Relaxed structures from a DFT study of these cases:
- O on N's site with added H near the interface of Al2O3 on GaN(0001)
- O on N's site near the interface of Al2O3 on GaN(0001)

They can include metastable forms and reference structures, such as a clean host or a free molecule. Learned potentials proposed many of the starting structures, and made any amorphous part.

A periodic cell (Al52Ga75H5N74O80, charge +2), relaxed in r2SCAN:
286
Lattice="11.4785 0 0 -0.4415 11.47 0 -0.3313 -0.3754 23.6772" pbc="T T T"
N 7.852 5.496 0.036
N 8.733 2.456 0.101
N 2.526 4.007 0.063
N 10.945 4.788 0.099
N 0.797 10.096 0.056
N 6.539 0.169 0.222
N 0.336 1.699 0.172
N 4.743 6.265 0.17
N 6.963 8.552 0.154
N 3.903 9.362 0.185
N 1.671 7.069 0.293
N 10.048 7.834 0.314
N 9.152 10.891 0.281
Ga 5.167 1.488 0.643
Ga 2.162 2.198 0.67
Ga 10.463 3.015 0.734
Ga 7.348 3.735 0.654
Ga 4.311 4.464 0.73
Ga 2.56 10.639 0.702
Ga 8.296 0.734 0.836
Ga 1.213 5.221 0.765
Ga 9.565 5.991 0.776
Ga 6.554 6.747 0.759
Ga 3.489 7.574 0.8
Ga 0.334 8.382 0.808
Ga 5.671 9.828 0.81
Ga 10.956 11.358 0.754
Ga 8.677 9.089 0.873
N 5.214 1.449 2.646
N 2.114 2.186 2.661
N 10.48 2.985 2.699
N 7.39 3.715 2.663
N 4.305 4.484 2.706
N 1.222 5.202 2.737
N 9.577 5.969 2.735
N 6.528 6.784 2.728
N 2.592 10.653 2.686
N 10.928 11.426 2.714
N 8.291 0.682 2.77
N 3.435 7.557 2.767
N 0.305 8.133 2.794
N 8.718 9.087 2.805
N 5.641 9.852 2.756
Ga 3.493 0.989 3.331
Ga 0.332 1.771 3.346
Ga 5.649 3.217 3.323
Ga 2.566 3.945 3.347
Ga 4.777 6.256 3.345
Ga 1.73 6.924 3.312
Ga 6.515 0.181 3.359
Ga 8.713 2.477 3.36
Ga 10.918 4.74 3.376
Ga 7.812 5.47 3.352
Ga 9.936 7.721 3.386
Ga 6.941 8.565 3.397
Ga 3.88 9.354 3.37
Ga 9.166 10.879 3.4
Ga 0.908 10.551 3.461
H 0.435 8.762 3.583
N 6.516 0.176 5.309
N 3.425 0.933 5.29
N 0.349 1.692 5.304
N 8.739 2.465 5.317
N 5.641 3.22 5.286
N 2.541 3.987 5.309
N 10.942 4.754 5.33
N 7.843 5.508 5.306
N 4.746 6.281 5.301
O 1.663 7.033 5.32
N 10.064 7.791 5.327
N 6.963 8.579 5.339
N 3.855 9.348 5.316
N 0.795 10.106 5.316
N 9.186 10.873 5.342
Ga 4.322 4.486 5.936
Ga 11.364 -0.065 6.016
Ga 8.284 0.679 5.967
Ga 5.195 1.447 5.956
Ga 2.106 2.191 5.983
Ga 10.495 2.953 5.988
Ga 7.404 3.728 5.959
Ga 1.201 5.166 6.022
Ga 9.595 6.006 5.984
Ga 6.535 6.786 5.956
Ga 3.511 7.581 5.978
Ga 0.28 8.361 6.018
Ga 8.73 9.09 5.983
Ga 5.646 9.871 5.965
Ga 2.573 10.636 6.004
N -0.073 -0.102 7.947
N 8.294 0.662 7.911
N 5.174 1.444 7.892
N 2.095 2.196 7.931
N 10.52 2.947 7.936
N 7.415 3.732 7.9
N 4.313 4.505 7.868
N 1.216 5.261 7.946
N 9.605 6.015 7.918
N 6.537 6.808 7.89
N 3.416 7.565 7.886
N 0.353 8.308 7.921
N 8.767 9.083 7.919
N 5.629 9.874 7.901
N 2.531 10.625 7.925
Ga 5.637 3.226 8.515
Ga 4.772 6.288 8.502
Ga 6.976 8.61 8.527
Ga 6.512 0.198 8.565
Ga 3.426 0.933 8.598
Ga 0.349 1.667 8.646
Ga 8.736 2.444 8.553
Ga 2.579 3.97 8.558
Ga 10.894 4.74 8.598
Ga 7.836 5.519 8.571
Ga 1.677 7.05 8.591
Ga 10.055 7.779 8.601
Ga 3.867 9.363 8.555
Ga 0.792 10.086 8.634
Ga 9.189 10.874 8.593
N 5.632 3.25 10.431
N 4.779 6.319 10.411
N 6.989 8.663 10.448
N 6.487 0.247 10.502
N 3.399 0.921 10.539
N 8.742 2.447 10.481
N 2.6 3.973 10.502
N 7.814 5.53 10.522
N 10.072 7.75 10.538
N 3.853 9.37 10.479
N 9.219 10.883 10.527
N 0.346 1.631 10.626
N 10.877 4.74 10.555
N 1.697 7.027 10.551
N 0.8 10.013 10.578
Ga 1.225 5.213 11.016
Ga 7.394 3.714 11.059
Ga 4.38 4.553 11.079
Ga 6.511 6.866 11.084
Ga 3.491 7.585 11.098
Ga 8.773 9.108 11.105
Ga 5.635 9.921 11.071
Ga 8.279 0.665 11.189
Ga 5.148 1.517 11.178
Ga 2.124 2.208 11.213
Ga 10.475 2.923 11.158
Ga 2.538 10.608 11.219
Ga 9.534 6.017 11.287
Ga 0.338 8.233 11.268
Ga -0.512 11.268 11.314
H 8.312 0.598 12.72
O 1.105 5.035 12.838
O 6.588 7.393 12.838
O 4.782 1.94 12.944
O 7.32 3.361 12.874
O 4.786 4.783 12.909
O 3.887 7.51 12.889
O 9.082 8.962 12.925
O 5.331 10.007 12.877
O 1.834 2.457 13.039
O 10.397 3.008 13.082
O 9.037 6.131 13.132
O -0.244 10.712 13.1
O 2.555 10.831 13.089
O 0.23 7.852 13.157
Al 5.607 3.308 13.749
Al 8.145 7.676 13.675
Al 0.513 3.597 13.798
Al 5.299 8.396 13.814
Al 8.728 2.905 13.896
Al 4.043 6.068 13.918
Al 0.849 6.385 13.947
Al 4.162 10.913 13.945
Al 10.574 9.205 14.084
Al 1.138 11.131 14.322
Al 2.852 2.396 14.515
O 8.662 1.331 14.752
O -0.279 5.235 14.83
O 2.443 6.194 14.755
Al 9.35 5.736 14.914
O 6.969 8.63 14.856
O 5.548 0.479 15.01
O 4.123 3.601 14.986
O 4.254 9.433 14.972
O 5.087 6.865 15.067
O 9.649 7.625 15.101
O 3.063 0.735 15.203
O 0.434 0.775 15.204
O 6.66 2.983 15.224
O 8.98 4.024 15.188
O 0.712 9.603 15.228
O 9.447 10.254 15.225
Al 10.156 0.512 15.382
O 1.371 3.144 15.352
Al 7.034 1.18 15.594
O 7.541 5.955 15.656
Al 7.961 9.652 15.945
Al 6.506 7.327 16.131
Al 7.461 4.233 16.285
Al 4.51 0.849 16.496
Al 2.444 6.51 16.497
Al 0.635 2.004 16.643
Al -0.132 5.106 16.634
O 7.257 11.103 16.567
Al 4.334 3.969 16.716
Al 4.085 9.176 16.661
O 10.33 1.497 16.834
O 0.751 6.576 16.847
O 2.618 8.224 16.854
Al 0.975 9.047 16.881
O 9.748 5.833 16.977
Al 9.615 7.616 17.017
O 7.971 8.284 17.09
O 6.149 1.455 17.209
O 3.807 2.372 17.268
O 5.912 4.538 17.354
O 3.21 5.214 17.416
O 5.337 8.069 17.356
O 10.759 8.905 17.435
O 0.053 3.609 17.521
O 3.984 10.766 17.467
O 8.494 3.834 17.779
Al 9.521 2.457 18.037
Al 7.132 0.371 18.082
O 1.518 1.419 18.138
O 1.551 9.844 18.469
Al 9.056 5.369 18.704
O 8.483 1.18 18.769
Al 3.273 2.316 18.948
O 9.694 7.224 19.021
Al 5.07 7.681 19.063
Al 10.27 9.314 19.106
Al 1.531 -0.026 19.194
Al 5.882 4.641 19.175
O 5.904 10.794 19.259
O -0.631 11.032 19.297
Al 0.308 3.471 19.38
O 2.138 3.681 19.387
Al 2.918 5.33 19.368
O 4.639 6.016 19.425
O 1.652 6.647 19.449
O 8.688 10.124 19.393
Al 4.092 10.655 19.359
O 10.549 2.209 19.493
O 10.684 4.955 19.509
O 3.745 8.814 19.452
O 3.389 0.602 19.609
Al 1.937 8.449 19.648
Al 9.863 0.507 19.682
O 4.802 3.273 19.659
O 7.519 5.216 19.705
Al -0.206 6.677 19.833
O 6.496 8.091 19.947
Al 7.109 9.686 19.867
O 0.105 8.52 20.092
O 1.574 -0.285 21.142
O 6.718 2.071 21.344
O 0.525 3.6 21.318
O 3.027 5.157 21.309
O 3.979 10.626 21.335
O 9.329 0.636 21.419
Al 5.231 2.939 21.521
O 5.795 4.767 21.542
O 2.03 8.639 21.483
Al 3.165 0.462 21.649
O 3.409 2.288 21.557
O 8.943 3.857 21.579
Al 7.589 5.131 21.629
O 10.799 6.336 21.584
O 7.232 9.758 21.645
O 8.024 6.918 21.741
Al 0.468 9.587 21.745
Al 2.232 3.643 21.829
O 4.831 7.64 21.759
O 10.031 9.264 21.776
Al 8.337 2.131 21.882
Al 10.596 4.523 21.866
Al 6.63 8.066 21.88
Al 4.472 5.896 21.972
Al 3.664 9 21.989
Al 9.627 7.529 22.15
Al 8.758 10.479 22.128
H -0.015 1.315 22.827
H 6.246 -0.24 22.878
H 1.329 6.725 22.948
N 3.095 0.518 23.641
N 5.258 2.867 23.646

A periodic cell (Al52Ga75H5N74O80, charge +2), relaxed in r2SCAN:
286
Lattice="11.4785 0 0 -0.4415 11.47 0 -0.3313 -0.3754 23.6772" pbc="T T T"
N 7.848 5.502 0.037
N 0.787 10.097 0.033
N 8.741 2.461 0.102
N 2.525 4.005 0.084
N 10.943 4.799 0.115
N 6.539 0.171 0.224
N 0.336 1.697 0.185
N 4.739 6.263 0.171
N 6.957 8.555 0.15
N 3.901 9.36 0.182
N 1.671 7.069 0.273
N 10.031 7.843 0.291
N 9.151 10.896 0.277
Ga 7.359 3.74 0.648
Ga 5.163 1.479 0.65
Ga 2.164 2.182 0.656
Ga 10.47 3.018 0.744
Ga 4.323 4.461 0.711
Ga 1.217 5.237 0.743
Ga 2.541 10.62 0.715
Ga 8.298 0.737 0.834
Ga 9.556 6.017 0.776
Ga 6.548 6.755 0.759
Ga 3.482 7.576 0.796
Ga 0.317 8.381 0.809
Ga 5.666 9.83 0.808
Ga 10.957 11.348 0.78
Ga 8.671 9.097 0.872
N 5.19 1.436 2.66
N 2.125 2.138 2.652
N 10.51 2.991 2.71
N 7.43 3.735 2.663
N 4.369 4.478 2.696
N 1.053 5.439 2.729
N 9.551 6.054 2.737
N 6.5 6.797 2.729
N 2.534 10.588 2.694
N 10.943 11.406 2.732
N 8.287 0.699 2.768
N 3.424 7.557 2.764
N 0.309 8.392 2.768
N 8.706 9.109 2.802
N 5.642 9.857 2.753
Ga 3.466 0.85 3.333
Ga 5.728 3.185 3.324
Ga 1.646 7.183 3.315
Ga 6.519 0.178 3.361
Ga 0.342 1.713 3.361
Ga 8.737 2.478 3.363
Ga 10.798 4.771 3.382
H 1.581 4.912 3.416
Ga 7.803 5.514 3.354
Ga 4.757 6.275 3.358
Ga 10.021 7.824 3.379
Ga 6.947 8.575 3.397
Ga 3.881 9.358 3.36
Ga 0.776 10.159 3.394
Ga 9.172 10.895 3.39
Ga 2.906 3.625 3.452
N 6.518 0.18 5.311
N 3.426 0.933 5.293
N 0.349 1.699 5.315
N 8.744 2.472 5.319
N 5.646 3.222 5.284
N 2.557 3.979 5.299
N 10.938 4.762 5.325
N 7.841 5.517 5.308
N 4.743 6.287 5.308
O 1.659 7.046 5.319
N 10.064 7.803 5.331
N 6.96 8.586 5.341
N 3.855 9.353 5.313
N 0.788 10.106 5.339
N 9.185 10.882 5.339
Ga 11.379 -0.076 6.003
Ga 8.289 0.681 5.969
Ga 5.194 1.442 5.957
Ga 2.095 2.163 6.006
Ga 10.5 2.956 5.991
Ga 7.414 3.736 5.963
Ga 4.351 4.503 5.961
Ga 1.197 5.189 6.007
Ga 9.592 6.03 5.983
Ga 6.538 6.799 5.96
Ga 3.506 7.592 5.981
Ga 0.272 8.388 6.022
Ga 8.731 9.101 5.979
Ga 5.641 9.876 5.966
Ga 2.545 10.63 5.99
N -0.074 -0.098 7.947
N 8.293 0.668 7.913
N 5.174 1.448 7.893
N 2.097 2.199 7.939
N 10.521 2.952 7.938
N 7.416 3.737 7.902
N 4.316 4.508 7.877
N 1.223 5.261 7.928
N 9.605 6.02 7.917
N 6.537 6.813 7.893
N 3.416 7.569 7.888
N 0.35 8.306 7.932
N 8.766 9.088 7.92
N 5.628 9.879 7.902
N 2.531 10.628 7.924
Ga 5.642 3.225 8.521
Ga 4.773 6.298 8.507
Ga 6.977 8.617 8.528
Ga 6.513 0.201 8.567
Ga 3.429 0.929 8.601
Ga 0.344 1.665 8.648
Ga 8.737 2.448 8.555
Ga 2.579 3.972 8.56
Ga 10.895 4.745 8.594
Ga 7.838 5.525 8.573
Ga 1.675 7.055 8.59
Ga 10.055 7.785 8.603
Ga 3.864 9.37 8.555
Ga 0.791 10.089 8.632
Ga 9.192 10.879 8.591
N 5.632 3.253 10.435
N 4.779 6.323 10.414
N 6.988 8.667 10.45
N 6.486 0.251 10.505
N 3.399 0.924 10.541
N 8.742 2.452 10.482
N 2.6 3.977 10.502
N 7.814 5.534 10.523
N 10.07 7.754 10.541
N 3.852 9.373 10.479
N 9.218 10.887 10.528
N 0.345 1.634 10.627
N 10.88 4.744 10.551
N 1.696 7.028 10.55
N 0.799 10.016 10.579
Ga 1.225 5.216 11.018
Ga 7.394 3.718 11.061
Ga 4.38 4.557 11.08
Ga 6.511 6.87 11.085
Ga 3.489 7.589 11.1
Ga 8.771 9.112 11.107
Ga 5.633 9.924 11.073
Ga 8.279 0.669 11.19
Ga 5.146 1.52 11.182
Ga 2.123 2.21 11.212
Ga 10.476 2.927 11.157
Ga 2.537 10.609 11.22
Ga 9.535 6.022 11.288
Ga 0.337 8.237 11.267
Ga -0.513 11.27 11.315
H 8.31 0.605 12.721
O 1.106 5.038 12.839
O 6.587 7.395 12.84
O 4.774 1.95 12.947
O 7.319 3.364 12.876
O 4.787 4.788 12.909
O 3.885 7.512 12.891
O 9.08 8.966 12.927
O 5.329 10.008 12.878
O 1.834 2.46 13.037
O 10.398 3.013 13.082
O 9.037 6.134 13.133
O -0.246 10.716 13.101
O 2.554 10.832 13.089
O 0.23 7.854 13.157
Al 5.607 3.314 13.75
Al 8.145 7.678 13.676
Al 0.514 3.599 13.799
Al 5.298 8.397 13.816
Al 8.73 2.908 13.896
Al 4.04 6.07 13.921
Al 0.848 6.388 13.948
Al 4.16 10.911 13.948
Al 10.572 9.208 14.085
Al 1.137 11.133 14.322
Al 2.857 2.398 14.51
O 8.664 1.334 14.753
O -0.278 5.237 14.832
O 2.441 6.197 14.758
Al 9.349 5.739 14.915
O 6.967 8.632 14.857
O 5.548 0.481 15.008
O 4.122 3.61 14.985
O 4.253 9.433 14.974
O 5.086 6.867 15.067
O 9.648 7.628 15.101
O 3.065 0.737 15.201
O 0.435 0.776 15.205
O 6.658 2.986 15.224
O 8.979 4.026 15.188
O 0.711 9.606 15.229
O 9.446 10.256 15.226
Al 10.156 0.514 15.384
O 1.375 3.144 15.351
Al 7.034 1.182 15.593
O 7.539 5.957 15.656
Al 7.96 9.654 15.946
Al 6.505 7.329 16.132
Al 7.459 4.235 16.284
Al 4.511 0.85 16.494
Al 2.441 6.512 16.5
Al 0.637 2.006 16.642
Al -0.134 5.108 16.637
O 7.257 11.106 16.566
Al 4.332 3.973 16.715
Al 4.082 9.177 16.664
O 10.332 1.499 16.836
O 0.748 6.577 16.852
O 2.614 8.226 16.856
Al 0.972 9.053 16.883
O 9.745 5.835 16.976
Al 9.613 7.619 17.019
O 7.968 8.285 17.089
O 6.148 1.457 17.208
O 3.806 2.375 17.263
O 5.909 4.54 17.354
O 3.207 5.214 17.419
O 5.333 8.068 17.356
O 10.757 8.908 17.437
O 0.056 3.611 17.521
O 3.982 10.768 17.467
O 8.493 3.837 17.778
Al 9.521 2.461 18.036
Al 7.132 0.374 18.081
O 1.523 1.421 18.139
O 1.55 9.85 18.468
Al 9.053 5.372 18.704
O 8.482 1.186 18.767
Al 3.263 2.313 18.939
O 9.688 7.225 19.021
Al 5.067 7.682 19.064
Al 10.267 9.318 19.11
Al 1.53 -0.024 19.197
Al 5.878 4.639 19.174
O 5.902 10.799 19.258
O -0.633 11.036 19.295
Al 0.303 3.476 19.383
O 2.133 3.68 19.396
Al 2.915 5.33 19.37
O 4.637 6.015 19.429
O 3.744 8.817 19.448
O 8.682 10.13 19.38
Al 4.091 10.658 19.359
O 10.549 2.212 19.493
O 10.684 4.959 19.501
O 1.653 6.646 19.45
O 3.392 0.608 19.612
Al 1.936 8.451 19.646
Al 9.86 0.509 19.679
O 4.796 3.272 19.66
O 7.515 5.213 19.705
Al -0.208 6.679 19.83
O 6.492 8.096 19.945
Al 7.107 9.69 19.865
O 0.104 8.519 20.086
O 1.574 -0.279 21.137
O 6.722 2.076 21.345
O 0.521 3.607 21.329
O 3.023 5.156 21.315
O 3.98 10.626 21.333
O 9.328 0.64 21.416
Al 5.231 2.936 21.517
O 5.791 4.764 21.545
O 2.029 8.644 21.478
O 3.408 2.289 21.574
O 8.943 3.863 21.584
Al 7.584 5.133 21.628
O 10.792 6.337 21.58
O 7.231 9.762 21.641
Al 3.166 0.459 21.651
O 8.014 6.919 21.731
Al 0.465 9.593 21.746
Al 2.229 3.643 21.83
O 4.828 7.64 21.756
O 10.021 9.269 21.753
Al 8.341 2.134 21.882
Al 10.592 4.53 21.878
Al 6.626 8.071 21.878
Al 4.471 5.898 21.97
Al 3.66 9.001 21.989
Al 9.618 7.536 22.134
Al 8.757 10.484 22.128
H -0.022 1.302 22.84
H 6.244 -0.235 22.879
H 1.334 6.733 22.928
N 3.095 0.504 23.646
N 5.266 2.857 23.653

A periodic cell (Al52Ga75H5N74O80, charge +2), relaxed in r2SCAN:
286
Lattice="11.4785 0 0 -0.4415 11.47 0 -0.3313 -0.3754 23.6772" pbc="T T T"
N 7.867 5.491 0.043
N 0.784 10.095 0.034
N 8.74 2.458 0.103
N 2.526 4.012 0.069
N 10.956 4.791 0.109
N 6.538 0.168 0.22
N 0.333 1.693 0.18
N 4.751 6.261 0.19
N 6.958 8.551 0.155
N 3.895 9.369 0.193
N 1.687 7.077 0.286
N 10.036 7.838 0.292
N 9.148 10.891 0.277
Ga 5.156 1.474 0.644
Ga 2.153 2.2 0.678
Ga 10.473 3.014 0.746
Ga 7.357 3.731 0.653
Ga 4.314 4.447 0.708
Ga 6.573 6.744 0.739
Ga 2.529 10.644 0.715
Ga 8.297 0.734 0.833
Ga 1.222 5.24 0.773
Ga 9.583 6.005 0.778
Ga 3.499 7.578 0.781
Ga 0.321 8.378 0.814
Ga 5.667 9.83 0.806
Ga 10.954 11.348 0.78
Ga 8.676 9.092 0.872
N 5.179 1.404 2.649
N 2.097 2.23 2.662
N 10.5 2.979 2.709
N 7.4 3.723 2.673
N 4.314 4.413 2.692
N 1.232 5.276 2.75
N 9.643 6.021 2.74
N 6.587 6.774 2.718
N 2.493 10.686 2.689
N 10.935 11.39 2.73
N 8.282 0.693 2.767
N 3.276 7.725 2.759
N 0.301 8.365 2.773
N 8.695 9.098 2.804
N 5.632 9.849 2.754
Ga 3.412 0.977 3.333
Ga 0.345 1.705 3.348
Ga 5.673 3.125 3.324
Ga 1.55 7.06 3.321
Ga 6.518 0.177 3.36
Ga 8.735 2.475 3.363
Ga 2.539 3.978 3.36
Ga 10.942 4.738 3.376
Ga 7.919 5.468 3.353
Ga 5.094 5.926 3.428
Ga 10.016 7.817 3.381
Ga 6.941 8.578 3.408
Ga 3.839 9.52 3.362
Ga 0.77 10.146 3.393
Ga 9.169 10.891 3.39
H 3.861 7.312 3.48
N 6.515 0.179 5.309
N 3.42 0.943 5.295
N 0.346 1.697 5.309
N 8.741 2.469 5.319
N 5.642 3.221 5.284
N 2.537 3.997 5.315
N 10.945 4.759 5.332
N 7.85 5.512 5.304
N 4.755 6.274 5.281
O 1.658 7.045 5.324
N 10.062 7.8 5.334
N 6.957 8.584 5.345
N 3.85 9.363 5.304
N 0.785 10.104 5.337
N 9.182 10.879 5.339
Ga 11.378 -0.071 5.999
Ga 8.287 0.68 5.968
Ga 5.185 1.44 5.957
Ga 2.097 2.191 5.984
Ga 10.501 2.954 5.987
Ga 7.409 3.728 5.961
Ga 4.309 4.464 5.957
Ga 1.199 5.18 6.026
Ga 9.607 6.021 5.983
Ga 6.561 6.801 5.975
Ga 3.495 7.598 5.968
Ga 0.272 8.389 6.022
Ga 8.735 9.101 5.982
Ga 5.638 9.878 5.968
Ga 2.534 10.647 5.99
N -0.076 -0.098 7.945
N 8.291 0.666 7.912
N 5.172 1.448 7.893
N 2.093 2.201 7.933
N 10.519 2.952 7.937
N 7.413 3.737 7.9
N 4.313 4.508 7.874
N 1.217 5.266 7.949
N 9.604 6.019 7.918
N 6.537 6.81 7.895
N 3.42 7.564 7.871
N 0.35 8.307 7.932
N 8.764 9.087 7.921
N 5.627 9.877 7.901
N 2.529 10.628 7.922
Ga 5.64 3.225 8.52
Ga 4.771 6.292 8.505
Ga 6.977 8.619 8.53
Ga 6.511 0.203 8.567
Ga 3.422 0.933 8.596
Ga 0.345 1.667 8.643
Ga 8.736 2.447 8.553
Ga 2.573 3.971 8.562
Ga 10.893 4.744 8.599
Ga 7.84 5.52 8.575
Ga 1.674 7.055 8.591
Ga 10.055 7.783 8.604
Ga 3.861 9.37 8.55
Ga 0.788 10.091 8.631
Ga 9.191 10.879 8.591
N 5.63 3.253 10.434
N 4.778 6.323 10.41
N 6.987 8.666 10.45
N 6.484 0.25 10.504
N 3.397 0.924 10.539
N 8.741 2.451 10.481
N 2.599 3.977 10.505
N 7.812 5.533 10.524
N 10.069 7.753 10.541
N 3.85 9.372 10.475
N 9.216 10.886 10.528
N 0.344 1.634 10.625
N 10.876 4.744 10.556
N 1.697 7.03 10.551
N 0.798 10.017 10.578
Ga 1.224 5.217 11.017
Ga 7.393 3.717 11.061
Ga 4.378 4.556 11.08
Ga 6.51 6.869 11.085
Ga 3.489 7.589 11.099
Ga 8.771 9.112 11.106
Ga 5.631 9.924 11.071
Ga 8.277 0.668 11.189
Ga 5.144 1.52 11.18
Ga 2.121 2.21 11.211
Ga 10.474 2.926 11.157
Ga 2.535 10.61 11.217
Ga 9.534 6.021 11.289
Ga 0.337 8.238 11.267
Ga -0.514 11.271 11.314
H 8.307 0.604 12.72
O 1.107 5.038 12.839
O 6.586 7.395 12.839
O 4.775 1.948 12.946
O 7.319 3.363 12.875
O 4.787 4.788 12.909
O 3.885 7.512 12.89
O 9.079 8.965 12.926
O 5.326 10.008 12.876
O 1.833 2.458 13.037
O 10.397 3.011 13.082
O 9.036 6.134 13.133
O -0.247 10.715 13.1
O 2.552 10.832 13.087
O 0.229 7.854 13.157
Al 5.607 3.313 13.749
Al 8.143 7.678 13.676
Al 0.514 3.599 13.798
Al 5.296 8.398 13.815
Al 8.729 2.907 13.895
Al 4.04 6.07 13.92
Al 0.848 6.388 13.947
Al 4.158 10.914 13.947
Al 10.571 9.207 14.084
Al 1.135 11.133 14.32
Al 2.856 2.397 14.509
O 8.662 1.333 14.752
O -0.279 5.237 14.831
O 2.44 6.198 14.758
Al 9.349 5.739 14.914
O 6.967 8.633 14.856
O 5.548 0.481 15.008
O 4.122 3.608 14.984
O 4.251 9.435 14.973
O 5.085 6.868 15.067
O 9.648 7.628 15.101
O 3.065 0.737 15.2
O 0.434 0.777 15.203
O 6.658 2.985 15.223
O 8.979 4.026 15.187
O 0.71 9.607 15.229
O 9.445 10.255 15.226
Al 10.156 0.513 15.382
O 1.374 3.144 15.35
Al 7.033 1.182 15.593
O 7.539 5.957 15.652
Al 7.96 9.654 15.946
Al 6.505 7.329 16.13
Al 7.461 4.235 16.282
Al 4.51 0.851 16.495
Al 2.44 6.512 16.5
Al 0.636 2.005 16.641
Al -0.135 5.106 16.636
O 7.255 11.105 16.567
Al 4.332 3.973 16.713
Al 4.082 9.178 16.662
O 10.331 1.497 16.835
O 0.748 6.573 16.855
O 2.613 8.227 16.856
Al 0.972 9.056 16.884
O 9.744 5.836 16.974
Al 9.613 7.619 17.018
O 7.968 8.284 17.089
O 6.148 1.457 17.208
O 3.807 2.376 17.265
O 5.91 4.542 17.349
O 3.211 5.218 17.418
O 5.333 8.07 17.355
O 10.757 8.907 17.437
O 0.053 3.607 17.518
O 3.982 10.769 17.466
O 8.493 3.836 17.776
Al 9.522 2.46 18.035
Al 7.131 0.373 18.082
O 1.52 1.422 18.139
O 1.551 9.851 18.47
Al 9.056 5.371 18.702
O 8.482 1.185 18.767
Al 3.269 2.316 18.944
O 9.689 7.225 19.021
Al 5.066 7.683 19.061
Al 10.266 9.315 19.111
Al 1.528 -0.023 19.197
Al 5.882 4.641 19.167
O 5.901 10.8 19.26
O -0.634 11.034 19.295
Al 0.307 3.474 19.379
O 2.138 3.684 19.389
Al 2.919 5.332 19.37
O 4.642 6.017 19.43
O 8.681 10.128 19.383
Al 4.089 10.66 19.359
O 10.549 2.212 19.492
O 10.689 4.96 19.494
O 1.657 6.648 19.452
O 3.744 8.818 19.451
O 3.391 0.608 19.61
Al 1.936 8.452 19.649
Al 9.86 0.509 19.679
O 4.804 3.277 19.66
O 7.517 5.212 19.706
Al -0.205 6.678 19.829
O 6.488 8.096 19.949
Al 7.105 9.69 19.867
O 0.105 8.518 20.087
O 1.573 -0.28 21.136
O 6.726 2.081 21.343
O 0.526 3.605 21.318
O 3.028 5.159 21.316
O 3.977 10.63 21.338
O 9.328 0.638 21.416
Al 5.234 2.939 21.517
O 2.029 8.644 21.481
O 3.412 2.293 21.562
O 8.95 3.86 21.582
O 5.795 4.769 21.559
Al 7.592 5.128 21.626
O 10.794 6.334 21.578
O 7.229 9.76 21.644
Al 3.161 0.465 21.652
O 8.013 6.916 21.735
Al 0.464 9.592 21.747
Al 2.231 3.645 21.831
O 4.824 7.642 21.769
O 10.02 9.265 21.753
Al 8.345 2.134 21.883
Al 10.601 4.525 21.879
Al 6.625 8.069 21.877
Al 4.473 5.898 21.976
Al 3.657 9.008 21.995
Al 9.62 7.532 22.134
Al 8.757 10.481 22.128
H -0.02 1.297 22.835
H 6.245 -0.24 22.875
H 1.35 6.735 22.94
N 3.085 0.519 23.641
N 5.267 2.855 23.651
